formula, symmetry, case, method, Bader charge on I for defect charge state q = +2 [e], Bader charge on I for defect charge state q = 0 [e]
luzonite Ga0.75Al0.25As, "P-43m, no. 215", "I_As defect, atomically ordered alloy", r²SCAN, -0.53, -0.58